Simulation summary

| Formula | Case | Theory | Remark | Result |
|---|---|---|---|---|
| bcc W(110) / 4 atomic planes of bcc Ta(110) / hcp Ru(0001) junction | stacking sequence from the bottom, 5:5:6 surface-cell match, coherency strain at most 2.7%, relative azimuthal rotation of close-packed rows between neighbours 0° then 19° | RPBE | the same calculation in r2SCAN missed its lab check; an idealized interface | work of adhesion (between the lower W and the Ta) 5.68 J/m²; adhesion energy per unit area between the Ta and the upper Ru 4.39 J/m2 |
| the Al-terminated θ-CuAl2(110) / 4 atomic planes of bcc W(110) / Al-terminated θ-CuAl2(110) junction | listed from the bottom up, matched at 4:11:4 surface cells, strained by up to 3%, each crystal's close-packed rows turned from the last one's by 14° then 14° | GGA-PBEsol | the same calculation in r2SCAN missed its lab check; an idealized interface; a lower structure may exist | Dupré work of adhesion WA between W and the CuAl2 on top of it 3.63 J/m2 |
| the fcc Cu(111) / 4 atomic planes of fcc Al(111) / fcc Cu(111) junction | listed from the bottom up, matched at 9:7:9 surface cells, strained by up to 1%, each crystal's close-packed rows turned from the last one's by 19° then 19°, the two leads aligned | GGA-PBEsol | the same calculation in r2SCAN missed its lab check; an idealized interface | adhesion energy per unit area between the Al and the upper Cu 2.70 J/m2 |
| fcc Cu(111) / Si-terminated fluorite CoSi2(111) junction | ordered bottom → top, 9:4 lateral supercell, strained ≤0.5%, close-packed directions in parallel | GGA-PBEsol | the same calculation in r2SCAN missed its lab check; an idealized interface | work of adhesion between lower copper and upper CoSi2 2.80 J/m2 |